Computed values

* a-InGaZnO₄ at a low density of 5.24 g/cm³, O atom (bonded to 2 Ga and 1 Zn; to 1 In, 2 Ga and 1 Zn without the defect; 2.83 Å from the defect) at interstitial H (charge -1; as a hydroxyl; nearest metals In at 2.6 Å, Zn at 2.6 Å, Ga at 3.0 Å, Ga at 3.0 Å and Ga at 3.1 Å): HSE06 on r2SCAN geometries (remark: such values missed their lab check; a learned potential made the glass; metals trap two of the electrons, and in HSE06 such forms are almost never as stable as charge +1) ¹⁷O C_Q 4.96 MHz